First-principles data

Task: estimate the r2SCAN meta-GGA result for KEuSiS4 (space group P2_1) (remark: without LO-TO splitting).
Answer: ω_max(Γ) 536 cm^-1

Task: estimate the r2SCAN meta-GGA result for CuGeAsS (space group R3m) (remark: without LO-TO splitting).
Answer: ω_max(Γ) 379 cm^-1

Q: What does r2SCAN+U give for Na2CoSi4O10 (space group P-1) (remark: without LO-TO splitting)?
A: The ω_max(Γ) is 1129 cm^-1.

Task: estimate the r2SCAN+rVV10 result for BaSrTeSe (space group R3m) (remark: without LO-TO splitting).
Answer: ω_max(Γ) 144 cm^-1

Q: What does r2SCAN meta-GGA give for AgCuAl2S4 (space group I-42m) (remark: without LO-TO splitting)?
A: The ω_max(Γ) is 453 cm^-1.

Task: estimate the r2SCAN+U result for MnB2O4 (space group C2/c) (remark: without LO-TO splitting).
Answer: ω_max(Γ) 1134 cm^-1

Task: estimate the r2SCAN meta-GGA result for Na2Ca3Si3O10 (space group C2/c) (remark: without LO-TO splitting).
Answer: ω_max(Γ) 1027 cm^-1

Q: What does r2SCAN meta-GGA give for Ba3Bi2O8 (space group R-3m) (remark: has imaginary modes; without LO-TO splitting)?
A: The ω_max(Γ) is 685 cm^-1.

Task: estimate the r2SCAN meta-GGA result for SrCdOS (space group P6_3mc) (remark: without LO-TO splitting).
Answer: ω_max(Γ) 540 cm^-1

Q: What does r2SCAN meta-GGA give for Nd2(SO4)3 (space group C2/c) (remark: without LO-TO splitting)?
A: The ω_max(Γ) is 1292 cm^-1.

Q: What does r2SCAN meta-GGA give for Mg2VN3 (space group Cmc2_1) (remark: without LO-TO splitting)?
A: The ω_max(Γ) is 871 cm^-1.

Q: What does r2SCAN meta-GGA give for YCo4B (space group P6/mmm) (remark: without LO-TO splitting)?
A: The ω_max(Γ) is 618 cm^-1.